First-principles data

According to DFT-PBEsol, ScBiO3 [Cc] (+3% biaxial strain in the (001) plane) has a lowest optical phonon frequency at Γ (imaginary shown as negative) of 30.82 cm-1.

At the DFT (LDA) level, BaPbO3 [R-3] shows a computed band gap of 1.45 eV.

At the DFT-HSE06 level, V4Ni [C2/m] (-3% biaxial strain in the (001) plane) shows a computed band gap of 0.00 eV.

According to DFT-r2SCAN, ZrCuIn2 [P4/mmm] has a mass density of 8.233 g/cm^3, an average nearest-neighbor distance ⟨dNN⟩ of 3.005 Å, a lattice constant a of 4.294 Å, a unit-cell edge length c of 4.204 Å and a mean distance d_avg of the 12 nearest atoms from the Cu site of 3.015 Å.

According to DFT-PBEsol, Cd2Mg5O7 [R3m] has a volume per atom of 13.1 Å³/atom.

According to DFT-PBEsol, Al4PAs2Sb [P-42m] (+2.4% uniaxial strain along [110]) has a volume per atom of 24.0 Å³/atom.

At the rVV10 level, YHBr2 [P63/mmc] shows an incompressibility of 31 GPa.

According to GW (G0W0@HSE06), SbBr3 [P-1] (at 3 GPa) has a computed smallest valence-to-conduction band gap at the same k-point of 3.117 eV.